Simulation summary

Formula & System & Method & Remark & Binding energy (positive if bound) relative to interstitial F 5.1 Å into the amorphous HfO$_2$, Fermi level at the VBM of amorphous In$_2$O$_3$ [eV] & Binding energy versus interstitial F 5.1 Å into amorphous HfO$_2$, positive if bound, E$_F$ at the center of the a-In$_2$O$_3$ band gap [eV] & Binding energy relative to interstitial F 5.1 Å into amorphous HfO$_2$, bound positive, Fermi level at the amorphous In$_2$O$_3$ conduction band edge [eV] \\
\hline
an O vacancy with added F near the interface of amorphous HfO2 on amorphous In2O3 & 1.0 Å into the amorphous HfO2 from interface 1 & HSE06 & one site in one model; a lower structure may be missing; not checked against measurements & 2.47 & 2.47 & 2.47 \\